First-principles data

Formula	Symmetry	System	experiment	Method	Remark	Result
SrAl2Si2	P-3m1	In substituting for Si, 1 in 12	-	DFT (PBE)	-	energy of substitution 1.10 eV
soda niter (NaNO3)	-	fluorine substituting for oxygen (F_O), 8.33% F	-	DFT (PBEsol)	-	total spin magnetic moment of the cell 1 μB; highest spin moment of any atom 0.192 μB
MnS	Fm-3m	(110) surface plane, 5.1 Å film	-	DFT (LDA)	-	vacuum work function 4.63 eV
rhombohedral FeLaO3	-	-	FeLaO3 (orthorhombic perovskite, Pnma): saturation moment per atom 0.0088 μB (single crystal, in a saturating field, weak ferromagnetic moment of canted antiferromagnet, bulk)	DFT (r2SCAN)	-	magnetization M 0.98 μB/atom
NiRuSi2	P21	-	-	PET-OMat-S (machine-learned potential)	-	shear modulus (VRH average) 92.66 GPa; Hill Young's modulus E_H 242.5 GPa; VRH Poisson's ratio 0.309; polycrystalline longitudinal elastic wave velocity v_l 6.766 km s⁻¹; isotropic aggregate V_S 3.559 km s⁻¹; Debye characteristic temperature from elastic data 514.0 K
Al3AsP2	Cmc21	-	-	DFT (PBE)	-	average distance from As to its 4 nearest neighbors 2.475 Å
InAl3Sc6N10	Amm2	-	-	DFT (PBE)	-	cell volume per atom 10.9 Å3/atom
HfNb3O8	Pmmm	-	-	DFT (PBEsol)	-	cell length a 3.004 Å; length of lattice vector b 6.852 Å; cell length c 6.922 Å; D_calc 6.822 g/cm³; ⟨d_NN⟩ 2.026 Å; average distance from Nb to its 6 nearest neighbors 2.050 Å
body-centered cubic W	-	(111) surface plane, 14.6 Å film	W (Im-3m): mean surface energy 2.9 J/m²	DFT (PBEsol)	-	surface energy σ 3.88 J m-2
AlGa3In2P6	P1	neutral vacancy on the indium sublattice (V_In) (site 1 of 2), 24-atom cell, from the pure elements	-	MACE-MPA-0 (machine-learned potential)	-	formation enthalpy 2.64 eV
SnGeO4	P21/c	(001) surface plane, 7.4 Å film	-	DFT (PBEsol)	-	ionization potential (IP) 7.41 eV
Ti3TaSi4	Pmmm	neutral interstitial hydrogen atom (H_i), 32-atom cell	-	DFT (r2SCAN)	-	density of states N(E) averaged over approximately E_F ± 0.4 eV 0.506 states/eV per atom
MoGeSi	I4mm	-	-	DFT (LDA)	without LO-TO splitting	maximum zone-center phonon frequency (no LO-TO splitting) 367 cm^-1
Mo2CrVN4	P-3m1	(11-20) surface plane, 5.6 Å film	-	revPBE	doubtful: it includes the strain energy of another functional's geometry	surface energy σ 2.12 J m-2
GaAl5P6	P31m	-	-	DFT (PBE)	-	D_calc 2.590 g/cm³; ⟨d_NN⟩ 2.381 Å; cell length a 6.730 Å; cell length c 6.383 Å; average distance from Ga to its 4 nearest neighbors 2.389 Å; average distance from Al to its 4 nearest neighbors 2.383 Å
YAl3In2N6	P3m1	C substituting for N (site 1 of 6), 1 in 24	-	DFT (LDA)	doubtful: it includes the strain energy of another functional's geometry	energy of substitution 4.64 eV
SiO2	P1	neutral vacancy on the oxygen sublattice (V_O) (site 5 of 8), 24-atom cell, Si-rich	-	MACE-MPA-0 (machine-learned potential)	-	formation enthalpy 1.78 eV
GaB2AsSb2	Cm	neutral gallium antisite on the boron site (Ga_B), 30-atom cell	-	DFT (PBEsol)	-	mean outward relaxation of the nearest neighbours around the defect 0.245 Å; largest host-atom relaxation distance 0.300 Å
SnZrS2Se2	P2/m	chlorine substituting for selenium (Cl_Se), under +3% of biaxial strain in the (100) plane (on the ordered crystal's own axes), 12.5% Cl	-	PBE+D3(BJ)	-	density of states N(E) averaged over approximately E_F ± 0.4 eV 0.175 states/eV per atom
HfAgRbTe3	P21/m	(010) surface plane, 4.2 Å film	-	PW91	-	E_vac − E_CBM 3.63 eV
A15 V3Ga	Pm-3n	Hg substituting for Ga, 25% Hg	-	DFT (PBE)	-	cell length a 4.829 Å; average distance from the dopant site to its 12 nearest neighbors 2.793 Å; relative change in mean atomic volume 2.681 %
TiGeSi2O8	C2	-	-	PBEsol+U	doubtful	average electron effective mass 1.00 mₑ
HfW2TiSi4	Pmm2	-	-	LAK	-	density of states N(E) averaged over approximately E_F ± 0.4 eV 0.438 states/eV per atom
K2WO4	P-1	Mo substituting for W, 1 in 4	-	revTPSS	-	theoretical maximum gap around the Fermi energy 4.672 eV; theoretical ε(lowest unoccupied) − ε(highest occupied) 4.672 eV
Ga3NPAs	Cm	-	-	MACE-MPA-0 (machine-learned potential)	-	B_0 69 GPa
Zr2PtCu	P4/mmm	(110) surface, 7.0 Å film	-	DFT (PBEsol)	-	vacuum work function 3.90 eV
SnPtSSe3	P3m1	neutral S vacancy, 24-atom cell	-	DFT (r2SCAN)	-	density of states N(E) averaged over approximately E_F ± 0.4 eV 0.140 states/eV per atom
RuMoGe2	P21	-	-	PET-OMat-S (machine-learned potential)	-	formation energy from the elements -0.16 eV atom⁻¹
MoWO6	Pmn21	two-dimensional crystal, 2 layers	-	HSE06@PBE	-	ionization potential (IP) 9.95 eV
Cu	Fm-3m	(111) surface plane, 8.4 Å film	-	revPBE	-	density of states N(E) averaged over approximately E_F ± 0.2 eV 0.342 states/eV per atom
CoNaRb2F6	Fm-3m	(110) surface plane, 6.1 Å film	-	PBE+U	-	ionization potential (IP) 7.10 eV
NiAl2	P-3m1	neutral interstitial hydrogen atom (H_i), 27-atom cell, Ni-rich	-	DFT (r2SCAN)	doubtful: it includes the strain energy of another functional's geometry	formation enthalpy 0.35 eV